Computed values

We ran PBE+U on Ag2VAsO6 [P-1] and found that its net magnetic moment μ is 0.0 Bohr magnetons per atom.
We ran r2SCAN+rVV10 on VPt₂Te₆ [#12] and found that its net magnetic moment μ is 0.2 Bohr magnetons per atom.